DFT results

Q: What does DFT (PBEsol) give for TaSiC2 (P3m1) (remark: without LO-TO splitting)?
A: The highest-frequency Γ mode without LO–TO splitting is 730 cm-1.

Task: estimate the SevenNet-l3i5 (machine-learned potential) result for ordered Ga0.5In0.5Sb (C222) (remark: without LO-TO splitting).
Answer: highest-frequency Γ mode without LO–TO splitting 126 cm-1

Q: What does DFT (PBEsol) give for CdAs2 (I4122) (-2.4% biaxial strain in the (001) plane) (remark: without LO-TO splitting)?
A: The highest-frequency Γ mode without LO–TO splitting is 255 cm-1.

Task: estimate the r2SCAN meta-GGA result for TiNbN2 (P-6m2) (remark: without LO-TO splitting).
Answer: highest-frequency Γ mode without LO–TO splitting 626 cm-1